| crystal | space group | case | theory | remark | substitution energy [eV] |
|---|---|---|---|---|---|
| tetragonal As2 Ge1 La4 | I$\bar{4}$2d, no. 122 | substitutional Sb impurity at the As site (SbAs), 1 of 8 replaced | BEEF-vdW | doubtful: it includes the strain energy of another functional's geometry | 0.60 |
| hexagonal cesium tin antimonide CsSnSb | P6$_3$mc, no. 186 | substitutional Bi impurity at the Sb site (BiSb), 1 of 8 replaced | MACE-MPA-0 (machine-learned potential) | - | 0.21 |
| ferroelectric LiNbO3 | R3c | Ga substituting for Nb, 1 in 8 | DFT (PBEsol) | - | 7.93 |
| monoclinic Bi2 O7 Si2 | C2/m, no. 12 | substitutional Sn impurity at the Si site (SnSi), 1 of 6 replaced | SCAN | doubtful: it includes the strain energy of another functional's geometry | 4.97 |